DFT results

compound	system	functional	remark	result
perovskite BaZrO3 with 2 La for Ba and 1 Ba vacancy in 8 formula units	lowest arrangement found, stress-free, space group Pm	r²SCAN+rVV10	not checked against measurements	ECN of Ba 10.5; max. Ba displacement from ideal site 0.08 Å; average Zr bond length 2.098 Å; minimum first-shell bond length R$_{min}$ of Zr 2.053 Å; ECN of Zr 6; max. Zr displacement from ideal site 0.05 Å
vacancy-compensated Ba-doped Pca2₁ Hf$_{0.5}$Zr$_{0.5}$O$_2$, Ba on 3.12% of cation sites and vacancies on 1.56% of O sites	polar-phase (001) in-plane lattice, ε$_∥$ = 0%, this phase in its lowest-energy epitaxial orientation, single quasirandom Zr$_{16}$Hf$_{15}$BaO$_{63}$ supercell	r²SCAN+rVV10	-	effective coordination number (ECN) of Ba 7.0; average bond length of Ba 2.596 Å; effective coordination number (ECN) of Hf 6.7; average bond length of Hf 2.129 Å; effective coordination number (ECN) of Zr 6.6; average bond length of Zr 2.144 Å